Simulation summary

sequential thermal exposure of Sc/Si-terminated ScSi(010) (axes c < a < b) to ScBr3, then SiCl4, then H2 for ScSi ALD, doses: 10 Pa for 2 s then 100 Pa for 10 s then 100 Pa for 10 s, with 5 s purges
functional: a mean-field microkinetic model on RPBE//rev-vdW-DF2 (worse than guessing on published processes)
remark: this model missed its lab check; the model has no silicide that is richer in Si; saturation is unsure, as dense layers rebuild the surface; no growth of ScSi; that may be false, as this functional puts deposition too far uphill
net Sc loading per cycle at T = 200 °C: 0.00 atoms/nm²
net Sc loading per cycle at T = 300 °C: 0.00 atoms/nm²
net Sc loading per cycle at T = 400 °C: 0.00 atoms/nm²